Q: What does r2SCAN give for fcc Rh Σ11 (113)[1-10] symmetric tilt grain boundary containing O solute (0.84 nm² per solute atom) (remark: this method missed its lab check)?
A: The E_seg at the most stable segregation site, relative to an interstitial site in bulk Rh (negative if bound) is -0.64 eV.

Task: estimate the r2SCAN+rVV10 result for a freestanding Hf0.5Zr0.5O2 membrane with (101) faces and 8 cation layers, derived from the polar oIII polymorph (Pca2_1) (polar axis: c, ordering: alternate Hf and Zr planes, adsorbate loading per face: 5 H2O per 37 Å²) (remark: not checked against measurements).
Answer: expansion (+) or contraction (−) of the 1–2 cation layer spacing relative to bulk (numbering starts at the face the polarization points toward) -7.7 %, expansion (+) or contraction (−) of the 2–3 cation layer spacing relative to bulk (numbering starts at the face the polarization points toward) 2.5 %, expansion (+) or contraction (−) of the 3–4 cation layer spacing relative to bulk (numbering starts at the face the polarization points toward) 1.3 %, expansion (+) or contraction (−) of the 4–5 cation layer spacing relative to bulk (numbering starts at the face the polarization points toward) 0.8 %, expansion (+) or contraction (−) of the 5–6 cation layer spacing relative to bulk (numbering starts at the face the polarization points toward) 1.0 % and expansion (+) or contraction (−) of the 6–7 cation layer spacing relative to bulk (numbering starts at the face the polarization points toward) 0.7 %